Calculated properties

| Formula | System | Functional | Remark | Fermi contact coupling constant of ¹¹¹Cd [MHz] | Anisotropic ¹¹¹Cd hyperfine coupling constant b (A∥ = a + 2b) [MHz] |
|---|---|---|---|---|---|
| alpha-quartz SiO2 | point defect Cd_{Si}, charge -1, spin 1/2, about C1 symmetry, nucleus: Cd with 4 O at 2.03 to 2.40 Å, part of the defect, 2.4 Å from the atom with the most spin | PBEsol on HSE06 geometries | the isotropic part lacks core polarization | 76.9 | 7.49 |